First-principles data

With r2SCAN, we obtain for Cu2InScO4 (space group C2/m, No. 12) a mass density of 5.505 g/cm^3, a mean nearest-neighbor separation of 1.905 Å, a lattice constant a of 11.62 Å, a cell parameter along the b axis of 3.260 Å, a lattice parameter c of 5.668 Å and a conventional unit-cell parameter β of 99.55 °.
With DD-PBE0, we obtain for HfRhP (space group F-43m, No. 216) a computed Eg of 1.23 eV.
Calculations on orthorhombic CuGeO3 (-0.5% uniaxial strain along [010]) with LDA+U (remark: not the ground state) yield a largest single-site spin moment (m_max) of 0.727 μB.
Calculations on YAu2Si2 (space group I4/mmm) with TM yield an electronic DOS in a window of about ±0.2 eV centered on the Fermi energy of 0.224 states/eV per atom.